## pristine AlN (10-10) facet, surface Al atom (bonded to 3 N, and to N of the adsorbate; level with the adsorbate-free surface's top heavy atom; Al-N 1.85 to 1.97 Å, Al-adsorbate N 1.95 Å) beside reacted Ta(NMe2)5 (split into C8H24N4Ta (on Al and N) and C2H6N (on Al)), surface coverage 0.59 nm⁻²
r2SCAN on r2SCAN+rVV10 geometries results
remark: other products may be lower
Q_Bader of Al (ground state): 2.40 e
Bader atomic charge q(Al) in the core-hole final state, hole charge counted: 2.65 e

## bare, unpassivated amorphous Al2O3, surface Al atom (bonded to 4 O; 2.4 Å below the adsorbate-free surface's top heavy atom) beside intact adsorbed ZnEt2, surface coverage 0.90 nm⁻²
r2SCAN on r2SCAN+rVV10 geometries results
remark: one small patch, and a learned potential made the glass; at best metastable, as a reacted form is lower; a bond of the surface opens
Q_Bader of Al (ground state): 2.48 e
Bader atomic charge q(Al) in the core-hole final state, hole charge counted: 2.93 e